Computed values

We ran r2SCAN on Sn₂Ni₄Sc₃Si₂ (Immm, No. 71) and found that its average Sc Bader charge is 1.53 e, its average Ni Bader charge is -0.51 e, its average Sn Bader charge is -1.02 e and its average Si Bader charge is -0.25 e.
When NiPd4AlP (P4/mmm) is calculated with r2SCAN, the heat of formation is -0.6 eV per atom.
We ran r²SCAN+rVV10 shifted to the HSE06 gap on C₁₃H₁₃N₅S (P1̄, No. 2) and found that its long-wavelength refractive index is 1.83, its high-frequency relative permittivity is 3.33, its real part of the complex refractive index at 589 nm is 1.89, its Δn (long-wavelength limit) is 0.478, its birefringence value (Δn) at λ = 589 nm is 0.547 and its Abbe value is 16.
We ran r2SCAN on Zr5Sn2Ge2 (Cmce) and found that its average interband ε₂ between 800 and 2500 nm is 29.
When Ti₈MgS₁₆ (P3̄m1, No. 164) is calculated with r²SCAN+rVV10, the shortest Ti–S distance is 2.38 angstrom and the shortest Mg–S distance is 2.55 angstrom.
We ran r2SCAN on Au₃PdSr₃ (C2/m, No. 12) and found that its worst-axis resistivity scaling figure of merit ρ0 × λ is 36.7 ×10⁻¹⁶ Ω m².
When barium metavanadate (BaV₂O₆) (C2/m, No. 12) is calculated with r2SCAN, the average atomic basin volume of barium from Bader analysis is 24.1 Å³, the average atomic basin volume of vanadium from Bader analysis is 6.7 Å³ and the average atomic basin volume of oxygen from Bader analysis is 14.3 Å³.
We ran r2SCAN on InRhRu₂Sc₄ (R3̄m, No. 166) and found that its shortest Sc–Rh distance is 2.69 angstrom, its shortest Sc–Ru distance is 2.77 angstrom and its shortest Sc–In distance is 2.90 angstrom.
When TiV2PdN (P4/mmm) is calculated with r2SCAN, the N 2p orbital occupancy per atom is 4.2 and the mean energy of the filled nitrogen 2p states measured from the Fermi level is -5.74 eV.
When Ag₃CsSe₂ (C2/m, No. 12) is calculated with r²SCAN+rVV10 shifted to the HSE06 gap, the long-wavelength refractive index is 2.71, the high-frequency relative permittivity is 7.35, the real part of the complex refractive index at 589 nm is 2.95, the Δn (long-wavelength limit) is 0.046, the birefringence value (Δn) at λ = 589 nm is 0.252 and the optical absorption edge at 1 μm⁻¹ (direct transitions only) is 1.06 eV.
When Zn₃AuSr₄ (Pmm2, No. 25) is calculated with r2SCAN (remark: metallic, and in good metals electrons carry most of the heat), the ratio of bulk to shear moduli (K/G) is 2.78, the vl is 2.95 km/s, the transverse wave speed cT is 1.45 km/s, the Debye velocity is 1.63 km/s, the ΘD is 155 K and the κ_min is 0.33 W/m-K.
When L10 Ni2FeGa (I4/mmm) is calculated with r2SCAN, the λ at the reflectance dip is 720 nm and the reflectivity at the bottom of the spectral dip is 44 %.
When silver aluminum oxide (AgAlO₂) (I4̄2d, No. 122) is calculated with HSE06, the calculated band gap is 2.3 eV. Experimentally, AgAlO2 (orthorhombic β, Pna21) has a band gap of 2.95 eV.
We ran r2SCAN on Ca₆PN₂Br₃ (C2/m, No. 12) and found that its electric field gradient (EFG) Vzz at phosphorus nuclei is 1.21 ×10²¹ V/m², its ηQ(P) is 0.03, its electric field gradient (EFG) Vzz at nitrogen nuclei is 1.02 ×10²¹ V/m², its ηQ(N) is 0.03, its absolute value of the nuclear quadrupole coupling constant of nitrogen is 0.505 MHz and its highest zero-field quadrupole resonance frequency of the N nuclei is 0.382 MHz.
We ran r²SCAN+U on AlIn₂FeO₆ (R3, No. 146) and found that its bulk modulus is 188 GPa.
We ran r²SCAN+rVV10 on Bi₂PdCa (P4/nmm, No. 129) and found that its reflectance at 450 nm is 39 %, its reflectance at 550 nm is 67 %, its reflectance at 633 nm is 73 % and its reflectance at 650 nm is 73 %.
We ran r²SCAN+rVV10 on NaHgAlCl6 (C2) and found that its average atomic basin volume of sodium from Bader analysis is 9.6 Å³, its average atomic basin volume of mercury from Bader analysis is 26.8 Å³, its average atomic basin volume of aluminum from Bader analysis is 4.6 Å³ and its average atomic basin volume of chlorine from Bader analysis is 34.8 Å³.
We ran r²SCAN+rVV10 on C12H10Cl2N2S2 (P21/c) and found that its electric field gradient (EFG) Vzz at nitrogen nuclei is -8.61 ×10²¹ V/m², its ηQ(N) is 0.21, its absolute value of the nuclear quadrupole coupling constant of nitrogen is 4.25 MHz, its highest zero-field quadrupole resonance frequency of the N nuclei is 3.41 MHz, its electric field gradient (EFG) Vzz at sulfur nuclei is 17.1 ×10²¹ V/m² and its ηQ(S) is 0.65.
When NbTaTe₄ (P6̄m2, No. 187) is calculated with r²SCAN+rVV10, the interband ε2 at 0.5 eV is 3.1, the interband ε2 at 0.75 eV is 9.2, the interband ε2 at 1 eV is 5.5, the interband ε2 at 1.25 eV is 5.4, the interband ε2 at 1.5 eV is 6.0 and the interband ε2 at 2 eV is 6.5.
When AgBa₂TeO₆ (I4/m, No. 87) is calculated with r2SCAN, the mh (∥ ab) is 2.5 m0 and the hole mass parallel to the c-axis is 9.3 m0.
When Al₂Zn₃Mg₂ (C2/m, No. 12) is calculated with r2SCAN, the shortest Mg–Zn distance is 2.78 angstrom and the shortest Zn–Al distance is 2.78 angstrom.
When PdSe₂S₄Cl₂ (P1̄, No. 2) is calculated with r²SCAN+rVV10 shifted to the HSE06 gap, the calculated absorption onset energy minus bandgap is 0.09 eV, the optical absorption edge at 10 μm⁻¹ (direct transitions only) is 3.16 eV, the direct-transition absorption coefficient α(589 nm) is 0.00 per μm and the ideal PCE at 0.5 μm absorber thickness (direct transitions only) is 14.1 %.
When η-Al₂NiTi₃N is calculated with r2SCAN, the electric field gradient (EFG) Vzz at titanium nuclei is -2.64 ×10²¹ V/m², the ηQ(Ti) is 0.48, the absolute value of the nuclear quadrupole coupling constant of titanium is 15.8 MHz, the highest zero-field quadrupole resonance frequency of the Ti nuclei is 3.30 MHz, the electric field gradient (EFG) Vzz at nickel nuclei is -3.54 ×10²¹ V/m² and the ηQ(Ni) is 0.00.
We ran r²SCAN+rVV10 on C₁₆H₁₄N₂O₁₀ (P1̄, No. 2) and found that its electric field gradient (EFG) Vzz at nitrogen nuclei is -10.7 ×10²¹ V/m², its ηQ(N) is 0.33, its absolute value of the nuclear quadrupole coupling constant of nitrogen is 5.28 MHz and its highest zero-field quadrupole resonance frequency of the N nuclei is 4.40 MHz.